Simulation summary

interstitial O in a stack of amorphous HfO2 between TiN(001) electrodes with 5.2 more O per nm², 1.5 Å from the electrode's outer plane at interface 1, 8.6×10¹³ per cm² by PBEsol (remark: one site in one model; includes another atom's leaving its site; includes a wider rearrangement of the stack; not checked against measurements) => defect formation energy for electrons exchanged with the electrode Fermi level, with respect to O2 molecules -1.51 eV
diamond cubic Si in Fd-3m, Au on Si's site next to B on Si's site, charge +1, spin 1/2, about C3v symmetry, nucleus: Si with 3 Si at 2.35 to 2.37 Å and 1 Au at 2.51 Å, 4.09 Å from the atom with the most spin, mean of 3 alike by PBEsol on HSE06 geometries (remark: sensitive to the k-mesh) => spin-up minus spin-down electron count in the atom's Voronoi cell 0.035 electrons
a-In-Ga-Zn-O (In:Ga:Zn = 2:3:1) containing an H_i defect, q = -1, H attached to an O that binds Ga at 2.02 Å, 2.04 Å and 2.23 Å, with the second-nearest O 2.46 Å from H by r2SCAN (remark: a learned potential made the glass; this method's wavenumbers just missed their lab check) => calculated harmonic O-H stretch frequency 3631 1/cm, R_O-H 0.969 Å, Bader net charge on hydrogen 0.55 e
gaseous hydrazine (N2H4), N atom (bonded to 2 H and N; one of 2 alike), free molecule by PBEsol ΔSCF on r²SCAN+rVV10 geometries => N 1s binding energy (referenced to the vacuum level, calibrated to one measured line) 406.00 eV, N 1s binding energy shift relative to N bonded to 3 H in gas-phase NH3 0.48 eV
P42/nmc-phase HfO2 whose cation sites are 3.12% Ba and whose O sites are 1.56% vacant, the vacancies compensating the dopant, 0% biaxial strain relative to the polar phase's (001) plane, lowest-energy orientation for this phase, one Hf31BaO63 SQS cell by r²SCAN+rVV10 (remark: the tetragonal cell is distorted, and is tetragonal only on average) => calculated density 10.312 g/cc, effective IR-active phonon frequency 244 1/cm
GaN(0001), with NH2 on three in four of the top Ga atoms and NH3 on the rest, after replacing 2.9 NH2 per nm² by F, 1.05 nm² cell by HSE06//r²SCAN+rVV10 (remark: the polar slab has an unscreened field) => valence band edge of the top half of the slab, referenced to the vacuum level -6.32 eV, LUMO level of the upper half of the slab relative to vacuum -2.08 eV
beta-silicon nitride, P_Si-C_Si complex, charge +1, Cs symmetry, local vibrational mode: the 5th highest of 5, in a phonon gap by r2SCAN (remark: its lab check passed, but had no case like this) => vibrational frequency in the harmonic approximation 799 1/cm, harmonic frequency with ¹³C substituted for ¹²C at the defect C atom 798 1/cm
the aqueous equilibrium [Ti(OH)4(H2O)2] + C5H9NO4 ⇌ [Ti(C5H7NO4)(OH)2(H2O)] + 3 H2O, ligand, in any protonation state: L-glutamate by r²SCAN-D4/SMD//B3LYP-D4 with 12 explicit outer waters (remark: not checked against measurements, and ωB97M-V/SMD's mean absolute error on binding constants is 1.8 log units) => log Keq at 25 °C 2.7
amorphous ternary oxide containing gallium and zinc in a mole ratio of 1 to 5, O atom (neighbours Zn at 1.92 Å (which has 3 O), Zn at 1.93 Å (3 O), Zn at 1.93 Å (4 O), Zn at 2.28 Å (4 O); 3.29 Å from the defect) at an O vacancy (charge +1; the missing O was bonded to 4 Zn; nearest metals Zn at 1.8 Å, Zn at 2.3 Å, Zn at 2.5 Å, Zn at 2.7 Å and Zn at 3.1 Å) by HSE06 on r²SCAN geometries (remark: a learned potential made the glass; it may ionize in a larger cell; this form is never the stable one in HSE06) => s-channel spin population in the atom's projector augmented-wave sphere 0.005 electrons, p-orbital spin population in the atom's PAW sphere 0.029 electrons
rutile TiO2 with 2 Al for Ti and 2 interstitial H in 8 formula units, lowest arrangement found, stress-free, space group P1, the ideal rutile cell's axes a ≤ b by PBEsol on r²SCAN+rVV10 geometries (remark: not checked against measurements) => ⟨Z*aa⟩ of Ti 5.13 e, ⟨Z*bb⟩ of Ti 5.41 e, average Born effective charge of Ti along the c axis 6.73 e, ⟨Z*aa⟩ of Al 3.79 e, ⟨Z*bb⟩ of Al 3.61 e, average Born effective charge of Al along the c axis 3.48 e
individual Ir ad-atom on Ir(111) whose topmost layer has one in four atoms replaced by Ge by PBEsol (remark: the same calculation in r2SCAN+rVV10 missed its lab check on metal adatoms; the adatom is metastable, as it's lower once it enters or rearranges the surface; the adatom is partly embedded, or the surface buckles under it; the added element's arrangement is assumed) => Ead, free-atom reference (negative for exothermic adsorption) -6.227 eV
antiperovskite Sc3PbB, r2SCAN-optimized geometry by HSE06 => ρ₀λ product (constant mean free path approximation) 95.4 ×10⁻¹⁶ Ω m²
H impurity at the (10-12) symmetric tilt boundary with [1-210] tilt axis in hexagonal close-packed Ru, Γ = 1/0.69 atoms/nm² by PBEsol (remark: only its sign in r2SCAN was checked against measurements) => ΔW_sep per solute atom (Rice-Wang), as-cleaved solute site, negative for embrittlement -0.67 eV
breaking of the Ga-As bond in a cluster model of GaAs, Ga(OH)2(H2O)-AsH2, on reaction with H3PO4 in the aqueous phase, 1 further explicit water, etchant at 1 mol/L, a path on which the metal first binds the new group by ωB97M-V/SMD//B3LYP-D4 (remark: this method missed its lab check; the metal has fewer neighbors than in many solids, so may react far more easily than its film; the metal may hold too few waters; ωB97M-V's barriers on metals are below measured ones) => Δ‡G at 25 °C (greatest increase from the reactants or any preceding local minimum) 67.3 kJ/mol, per-bond log10 TST rate (rate in s⁻¹) for 1 M etchant at T = 25 °C 1.0
free pair of neutral oxygen and yttrium atoms, lowest-energy state found, with respect to the isolated atoms by scalar-relativistic r²SCAN (remark: not checked against measurements) => interatomic potential energy U(r) at r = 0.45 Å 883.0 eV, interatomic potential energy U(r) at r = 0.5 Å 657.5 eV, interatomic potential energy U(r) at r = 0.6 Å 380.4 eV, interatomic potential energy U(r) at r = 0.7 Å 220.3 eV, interatomic potential energy U(r) at r = 0.8 Å 125.3 eV, interatomic potential energy U(r) at r = 0.9 Å 70.29 eV
thermal ALD of Ni2Si on Ni-terminated δ-Ni2Si(100) (axes b < a < c) from Ni(EtCp)2, then SiH4, then H2, doses: 10 Pa for 2 s then 100 Pa for 10 s then 100 Pa for 10 s, with 5 s purges by a mean-field microkinetic model on rev-vdW-DF2 (worse than guessing on published processes) (remark: this model missed its lab check; growth from the precursor alone may be false; the model has no sink for the precursor's carbon, so any that stays limits growth; saturation is unsure, as dense layers rebuild the surface; by-products leave only because the model's crowding weakens their binding; unlimited, CVD-like growth from an endless supply of gas, off the film's composition, with solid C favoured; the amount may depend on the film's assumed reach) => net number of Ni atoms deposited per unit area per cycle at 400 °C 33 atoms/nm², net number of Si atoms deposited per unit area per cycle at 400 °C 66 atoms/nm²
splitting of the Ge-Ge bond by aqueous F⁻ in the GeH(GeH3)F-GeH3 cluster representing germanium, microsolvated by 3 extra waters, 1 mol/L etchant, associative route by ωB97M-V/SMD//B3LYP-D4 (remark: this method missed its lab check; a structure keeps a stray imaginary mode) => Gibbs free energy change at 25 °C from the separated reactants to the second intermediate, with the bond broken and a new group bonded to the central atom 118.7 kJ/mol
pristine W(110), tetrakis(ethylmethylamido)hafnium adsorbed on a full inhibitor layer of aniline (bound by aniline → C6H6N* + ½ H2; 2.0 per nm²), less one molecule per cell,, A = 1.48 nm² per cell by transition-state theory on rev-vdW-DF2//r²SCAN+rVV10 (remark: not checked against measurements; with estimated vibrations) => Arrhenius Ea for molecular desorption at 250 °C 1.65 eV, log10(k_des/s⁻¹) for molecular desorption at 150 °C 4.4, log10(k_des/s⁻¹) for molecular desorption at 250 °C 8.2, log10(k_des/s⁻¹) for molecular desorption at 350 °C 10.8
melt-quenched amorphous InGaZnO4 (quench rate 270 K/ps), O atom (neighbours Ga at 1.86 Å (which has 4 O), Zn at 1.95 Å (4 O), In at 2.09 Å (4 O)), defect-free, melt-quenched sample 2, broadened by 1 eV, energy scale aligned to the experimental peak of ZnO by r²SCAN with half a core hole (remark: not checked against measurements; a learned potential made the glass) => O K-edge peak absorption cross section (single peak) 1.64 Mb
α-quartz GeO2 in P3121, F on O's site, in its lowest form at each charge by DD-r²SCAN (remark: not checked against measurements) => lowest principal value of the elastic dipole tensor for q = -1, EF = E_VBM (positive = expansive) -4.1 eV, middle eigenvalue of the elastic dipole tensor, charge state -1, EF at the valence band maximum (positive for lattice expansion) -0.3 eV, largest elastic dipole eigenvalue at charge -1, Fermi energy at the valence-band maximum (positive if the lattice expands) 3.1 eV
S atom loss from the rearranged gas-phase FeS2⁺ ion to give FeS⁺ by ωB97M-V//ωB97X-D3(BJ) (remark: not checked against measurements; unsure, as CCSD(T) disagrees; spin-contaminated; a ground state's spin is unsure) => 0 K dissociation energy 4.04 eV
single O vacancy near where Al2O3 meets the As-terminated (001) face of In0.5Ga0.5As, 1.0 Å into the amorphous Al2O3 from interface 1, the upper As-terminated (001) face of In0.5Ga0.5As against Al2O3, total charge +1, reaction: H in the O vacancy → the vacancy + H on a nearby anion by r2SCAN (remark: one path at one site in one model; more than one step, with one saddle converged; not checked against measurements) => forward activation energy 2.10 eV, Ea,rev 0.43 eV
β-gallium oxide in #12, Mn_Ga defect, charge 0, spin 2, on the Ga site with 6 O at a mean 2.00 Å, about C1 symmetry, nucleus: Ga with 6 O at 1.90 to 2.13 Å, 3.06 Å from the atom with the most spin by DD-PBE0 on HSE06 geometries (remark: the isotropic part lacks core polarization) => gallium-69 contact hyperfine constant 8.31 MHz, axial hyperfine coupling constant b of ⁶⁹Ga (with A∥ = a + 2b) 0.69 MHz
bare Ta(110) surface, reacted MeOH (split into CH3O (on Ta) and H (on Ta)), coverage 0.81 × 10¹⁴ cm⁻² by r²SCAN on r²SCAN+rVV10 geometries (remark: other products may be lower) => work function of the adsorbate-covered surface 4.38 eV